DFT results

Ga vacancy with added H near the interface of amorphous HfO2 on amorphous InGaZnO4, z = 1.0 Å into amorphous InGaZnO4, with z = 0 at interface 1 by hybrid DFT (HSE06) (remark: one site in one model; this method missed its lab check) => A_iso(17O) of the atom with the highest spin population, q = +3 -52.4 MHz
C interstitial near the SiO2/4H-SiC(1-100) interface, located 0.6 Å inside the amorphous SiO2 layer from interface 2, coordinated by 1 O + 1 Si at charge +2 and by 3 Si at charge -2 by hybrid DFT (HSE06) (remark: one site in one model; this method missed its lab check) => A_iso(17O) of the atom with the highest spin population, q = +1 -30.1 MHz